Sc<sub>5</sub>GeS<sub>4</sub> in I4/m, No. 87 | HSE (remark: doubtful: it includes the strain energy of another functional's geometry) | formation energy: -1.85 eV/atom
orthorhombic Sb2Se3 in Pnma, sheet, 1 layer | LDA | computed band gap: 0.79 eV; vs measured: bulk Sb2Se3 (orthorhombic, Pnma): band gap 1.2 eV (0 K, approximate)
triclinic Mo2SSeTe2 in P1, no. 1, antimony dopant on a selenium site, 1 out of 6 | HSE | computed widest gap near the Fermi level: 0.857 eV | computed gap between filled and empty levels: 0.000 eV
Hf4Nb2Al3C3 in C2/c, neutral C vacancy (site 2 of 2), 24-atom cell, from the pure elements | HSE (remark: doubtful: it includes the strain energy of another functional's geometry) | formation energy: 3.43 eV
Hf2TaNbGe2 in Immm | GGA-PBEsol | volume: 17.9 Å³/atom
Mg<sub>3</sub>Zn<sub>4</sub>Se<sub>7</sub> in R3m, No. 160, point defect Bi<sub>Se</sub> (site 7 of 7), on 1 of 21 sublattice sites | GGA-PBEsol | net spin moment of the cell: 1 μB | largest spin moment on one atom: 0.304 μB
NiCuS<sub>4</sub>, atomically thin sheet | HSE12 | work function: 5.33 eV
KNaC<sub>2</sub> in Pnma, No. 62, point defect Cs<sub>K</sub>, on 1 of 8 sublattice sites | HSE (remark: doubtful: it includes the strain energy of another functional's geometry) | substitution energy: 0.36 eV